Simulation summary

- Ca₃Ga₂Ge₂ (Immm), (010)-oriented surface, t_film = 4.4 Å: r²SCAN average nearest-neighbor distance ⟨dNN⟩ 2.663 angstrom, height difference between the highest and lowest nuclei in the film 2.981 angstrom, closest atom–atom distance 2.431 angstrom